DFT results

* Ta2TiFe3Co3Si3 (Imm2, #44): rVV10 density of states within about 0.4 eV of the Fermi level 0.427 states/eV per atom, spin polarisation near the Fermi level 75.84 %, largest spin moment on one atom 0.916 μB
* Os4Al3Si (P4/mmm): r2SCAN meta-GGA lowest optical phonon at the zone centre (negative if imaginary) 75.09 cm⁻¹
* Cd6SeS3Te2 (C2, #5): CAM-B3LYP theoretical band gap 4.08 eV
* SrAu2Sn (R-3m, #166): DFT (PBEsol) density of states within about 0.2 eV of the Fermi level 0.403 states/eV per atom, mean Fermi velocity 8.121 10⁵ m/s, shear modulus (Hill average) 20.46 GPa, Young's modulus (Hill average) 54.19 GPa, elastic constant C11 103.2 GPa, elastic constant C12 50.95 GPa
* Cs2AuAs (Cmcm), -1.5% biaxial strain in the (001) plane: DFT-LDA (remark: doubtful: it relaxed to a cell whose proportions differ from the given one's by over 8%) energy relative to the unstrained cell 2.715 meV/atom, mean in-plane stress, positive in tension -0.946 GPa
* FeRu2Al (R-3m, #166): PET-OMat-S (machine-learned potential) bulk modulus 216 GPa
* WVSi2C4 (P3m1, #156): SevenNet-0 (machine-learned potential) formation energy 0.03 eV/atom
* Hf3CN2 (P-3m1, #164): r2SCAN meta-GGA density 13.37 g/cm³, mean distance to the nearest neighbour 2.262 Å, lattice constant a 3.232 Å, lattice constant c 7.899 Å, mean distance from the Hf site to its 6 nearest neighbours 2.284 Å
* Sr2Pb4Sb3As (Cm, #8): DFT (PBEsol) lowest optical phonon at the zone centre (negative if imaginary) 30.62 cm⁻¹
* tungsten difluoride dioxide (Pmc21, #26): r2SCAN+rVV10 lattice constant a 6.452 Å, lattice constant b 3.878 Å, lattice constant c 7.668 Å, density 4.394 g/cm³, mean distance to the nearest neighbour 1.792 Å
* LiHfPtAl (F-43m): HSE06 hybrid DFT theoretical smallest direct gap 2.583 eV
* ZrRuNiGa (F-43m, #216): DFT (PBEsol) (remark: without LO-TO splitting) highest zone-center phonon frequency 217 cm-1